compound  space group  system  method  remark  result
niobium-doped WS2 containing 25 mol% MoS2, with a dopant concentration of 10^20.62 cm⁻³, after growth in 10^−4 bar of hydrogen at 1000 °C and anion share 1 followed by annealing at 675 °C  -  -  HSE06 defect energies with mass action  hydrogen from H2 or its compound with the anion, whichever gives it the lower chemical potential  log10 of the holes per cm³ 20.62; supersaturation 0.139 eV
NdCuOSe  P4/nmm  (001) surface  r2SCAN  -  surface energy 0.71 J/m²